Calculations on wurtzite-type Al0.67Sc0.33N substituted with calcium on 12.5% of the cation sites and compensating nitrogen vacancies on 4.17% of the nitrogen sites (fully relaxed, single Al26Sc16Ca6N46 SQS) with r2SCAN+rVV10 yield an effective coordination number of Al of 3.8, a mean bond length of Al of 1.903 Å, an effective coordination number of Sc of 4.1, a mean bond length of Sc of 2.104 Å, an effective coordination number of Ca of 3.6 and a mean bond length of Ca of 2.303 Å.

With r2SCAN+rVV10, we obtain for wurtzite Al0.75Sc0.25N containing 12.5 at.% lanthanum relative to total cations (fully relaxed, single Al30Sc12La6N48 SQS) an effective coordination number of Al of 3.9, a mean bond length of Al of 1.918 Å, an effective coordination number of La of 4.2, a mean bond length of La of 2.344 Å, an effective coordination number of Sc of 3.9 and a mean bond length of Sc of 2.101 Å.